First-principles data

formula	system	method	remark	quadrupole coupling C_Q of ¹⁷O [MHz]
low-density a-InGaZnO₄ (ρ = 5.53 g/cm³)	O atom (bonded to 3 Ga; 2.76 Å from the defect) at an O vacancy holding one H (charge -1; as H on metal; the missing O was bonded to 1 In, 1 Ga and 2 Zn; nearest metals Zn at 1.9 Å, Ga at 1.9 Å, In at 2.3 Å, Zn at 2.4 Å and Ga at 3.5 Å)	HSE06 on r2SCAN geometries	such values missed their lab check; a learned potential made the glass; it may ionize in a larger cell; metals trap two of the electrons, and in HSE06 such forms are almost never as stable as charge +1	5.62